Calculated properties

Crystal, System, Functional, Remark, d_min(Zn–O) [angstrom], Longest Zn–O bond length [angstrom], Zn–F bond length to the adsorbate [angstrom]
pristine (10-10)-oriented slab of wurtzite-phase ZnO, "surface Zn atom (bonded to 3 O, and to F of the adsorbate; level with the adsorbate-free surface's top heavy atom) beside reacted ClF3 (split into ClF2 (on O and Zn) and F (on Zn)), θ = 0.75 nm⁻²", r2SCAN+rVV10, other products may be lower, 1.90, 2.03, 2.02